Simulation summary

We ran LDA on r2SCAN geometries on the (111) coherent twin boundary in gallium monophosphide (GaP) in F-43m (a rotation twin, under 2% tensile biaxial strain in the plane) and found that its electron potential-energy step across the fault, towards the cation face is -0.004 eV.

When an O atom (bonded to 2 In and 1 Ga; 1.80 Å from the defect) at interstitial H (charge +1; as a hydroxyl; nearest metals Zn at 2.5 Å, In at 2.6 Å, Ga at 2.6 Å, In at 2.7 Å and In at 3.0 Å) in amorphous In-Ga-Zn oxide (In:Ga:Zn = 4:1:1) is calculated with DFT-r2SCAN (remark: such values missed their lab check; a learned potential made the glass), the C_Q(¹⁷O) is -2.87 MHz and the electric-field-gradient (EFG) asymmetry η is 0.87.

We ran HSE06 ΔSCF on r2SCAN+rVV10 geometries on an Al atom (in C4H10AlO; bonded to O and C, and to 2 O of the surface) of the adsorbed product of the step O-H* + AlMe2(OiPr) → O-AlMe(OiPr)* + CH4 on (101) surface of α-cristobalite SiO2 with a single-silanol density of 4.9 nm⁻² (coverage 0.61 per nm²) (remark: its lab check passed, but had no case like this; its calibration, in a metal, may not carry over; the product may have lower forms) and found that its Al 2p3/2 XPS peak position on a binding-energy scale zeroed at the adsorbate-free surface's vacuum level and calibrated with one measured line is 79.42 eV.

We ran r2SCAN ΔSCF on r2SCAN+rVV10 geometries on a C atom (in C5H9O2; bonded to 2 O and C) of reacted tBuCOOH (split into C5H9O2 (on Hf) and H (on O)) on hydroxylated monoclinic HfO2(-111), with 2.3 terminal OH and 2.3 bridging OH per nm² (coverage 0.76 per nm²) (remark: not checked against measurements; other products may be lower; less sure, as electrons probably drifted into a level that the hole pulls down) and found that its core-level C 1s binding-energy shift (relative to C bonded to 2 O and C in gaseous tBuCOOH) is -1.04 eV and its final-state (screening) part of the C 1s shift (relative to C bonded to 2 O and C in gaseous tBuCOOH) is -1.74 eV.

We ran harmonic transition-state theory on rev-vdW-DF2 on the reaction CH2CH(CH2)O* + O* → CH2CH(CH)O* + OH* on the Ir(211) surface (remark: this method missed its lab check on barriers) and found that its base-10 logarithm of the per-site forward rate constant in s⁻¹ at 200 °C and unit coverages is -3.0, its base-10 logarithm of the per-site forward rate constant in s⁻¹ at 300 °C and unit coverages is -0.2, its base-10 logarithm of the per-site forward rate constant in s⁻¹ at 400 °C and unit coverages is 1.7 and its log10(k_rev/s⁻¹) at 300 °C, per site at unit coverages is -1.0.

We ran scalar-relativistic PBE0 on an isolated system of one neutral beryllium atom and one neutral rubidium atom (lowest electronic state found, spin-unrestricted) (remark: unlike r2SCAN's) and found that its net unpaired electron count at an internuclear distance of 0.8 Å is 1, its net unpaired electron count at an internuclear distance of 1.1 Å is 1 and its net unpaired electron count at an internuclear distance of 1.8 Å is 1.

When a Co-on-Al substitution in titanium trialuminide (TiAl3) in I4/mmm (the lowest of the inequivalent sites) is calculated with PBEsol on r2SCAN geometries (remark: not checked against measurements), the dissolution energy of Co with elemental bulk Co and Al as reference states is 0.89 eV.

We ran DFT-HSE06 on a Ga-on-In substitution in zincblende indium monophosphide and found that its nearest-neighbor Ga-P distance (charge state 0) is 2.41 Å and its magnitude of the Ga displacement from its lattice site for defect charge 0 is 0.01 Å.